At the ωB97M-V//r2SCAN+rVV10 level, the etch reaction SnF4(s) + CH3SH(g) → SnF3(SCH3)(g) + HF(g) of SnF₄ bulk phase (I4/mmm) (remark: only r2SCAN+rVV10 has a lab check's verdict) shows a ΔE_overall per atom removed of 1.60 eV.

According to r2SCAN+rVV10, the reaction Al* + 3 F* + 3 NH3(g) → Al(NH2)3(g) + 3 HF(g) at the added Al atom (originally bonded to 5 F) on α-AlF₃(01-12) decorated with a single added AlF₃ unit (1.92 nm² surface cell) (remark: this method missed its lab check on which materials etch) has a ΔE_overall per atom removed of 6.57 eV.

According to ωB97M-V//r2SCAN+rVV10, the reaction Ga* + 3 F* + 2 PEt3(g) → Ga vacancy + GaF3(PEt3)2(g) at a top Ga atom (originally bonded to 5 F) on GaF3(01-12) at its fivefold site (2.01 nm² cell) (remark: not checked against measurements) has a ΔE_overall per atom removed of 1.97 eV.

According to rev-vdW-DF2//r2SCAN+rVV10, the reaction Hf* + 4 F* + 2 Al(CH3)3(g) → Hf vacancy + HfF2(CH3)2(g) + 2 AlF(CH3)2(g) at a top Hf atom (originally bonded to 6 F) on HfF4(-111) (1.78 nm² cell) (remark: r2SCAN+rVV10 missed its lab check on which materials etch) has a ΔE_overall per atom removed of 2.71 eV.

At the HSE06-D3(BJ)//r2SCAN+rVV10 level, the etch reaction SrF2(s) + 2 C2H6(g) → Sr(C2H5)2(g) + 2 HF(g) of bulk SrF2 (Fm-3m) (remark: only r2SCAN+rVV10 has a lab check's verdict) shows a ΔE_overall per atom removed of 10.21 eV.

At the r2SCAN+rVV10 level, the reaction Hf* + 4 F* + 4 CH3COOH(g) → Hf vacancy + Hf(CH3COO)4(g) + 4 HF(g) at a top Hf atom (originally bonded to 6 F; already out on the surface, 6.3 Å from its lattice site) on fluorinated m-HfO₂(-111) with 18.3 F/nm² (for a reconstructed variant of the surface, lateral cell area 1.31 nm²) (remark: this method missed its lab check on which materials etch; the surface has many rebuilt forms, and lower ones may exist; the surface is metastable, as it has a lower form) shows a ΔE_overall per atom removed of 2.83 eV.